{"compound": "Tb12CuAl4", "space_group": "Im-3m", "method": "r2SCAN", "volume [Å³/atom]": 26.9}
{"compound": "ordered Cu3Sn0.5Si0.5Ta3O11", "space_group": "R-3", "method": "r2SCAN+U", "formation energy [eV/atom]": -2.39}
{"compound": "Heusler Ru2TiSn", "method": "HSE06", "calculated band gap [eV]": 0.67}
{"compound": "NaScIrH6", "space_group": "F-43m", "method": "r2SCAN", "magnetic moment [μB/atom]": 0.00}